Computed values

LDA gives SrAg2AlSb (I4mm) a heat of formation of -0.44 eV/atom.